Simulation summary

1. GaZn2Zr (space group I4/mmm, no. 139), in the unit cell of ZrAu2Ga: OFR2 density of states within about 0.2 eV of the Fermi energy 0.534 states/eV per atom, Fermi velocity averaged over the Fermi surface 5.135 10⁵ m/s
2. Co2NiAl2 (space group R3m): r2SCAN+rVV10 density of states within about 0.2 eV of the Fermi energy 0.796 states/eV per atom, spin polarisation near the Fermi level -55.67 %, largest on-site spin moment 1.544 μB
3. Sc2SiTe (space group R-3m, no. 166), biaxially strained by +1% in the (10-10) plane: v2-sregTM density of states within about 0.2 eV of the Fermi energy 0.185 states/eV per atom, Fermi velocity averaged over the Fermi surface 5.373 10⁵ m/s
4. CuMgO2 (space group Cmme, no. 67), uniaxial strain ∥ [010]: +1.5%: r2SCAN+D3(BJ) density of states within about 0.2 eV of the Fermi energy 0.256 states/eV per atom, energy relative to the unstrained structure 1.446 meV per atom, uniaxial stress σ (positive in tension) 3.257 GPa